gaseous ScCp⁺, doublet, cation of: (cyclopentadienyl)scandium
functional: ωB97X-D3(BJ)
Hirshfeld charge of the scandium atom: 0.94 e
total Hirshfeld charge of the cyclopentadienyl group: 0.06 e
Hirshfeld atomic spin population of scandium: 0.90
Hirshfeld spin population of the cyclopentadienyl (Cp) group: 0.10

5-layer stack of MoS2 in AbA CaC AbA BaB AcA stacking, stacking listed bottom to top, anions in uppercase
functional: r2SCAN+rVV10
remark: not checked against measurements
E<sub>b</sub> per interface: 22.18 meV/Å²
potential step ΔV (upper minus lower vacuum): -56.6 mV
2D sheet polarization normal to the plane (positive toward the top): -0.501 pC/m